ordered Mg0.5Zn0.5O in #160, +2.4% isotropic strain within the (0001) plane
functional: rigid-ion Morse (force field)
volume: 12.2 Å³ per atom

VSn3S7Te in R3m
functional: SevenNet-0 (machine-learned potential)
volume: 24.2 Å³ per atom

B20 cobalt monogermanide in #198, at p = 6 GPa
functional: GGA-PBEsol
volume: 11.5 Å³ per atom

Ni2AlAs in #26
functional: GGA-PBEsol
volume: 13.0 Å³ per atom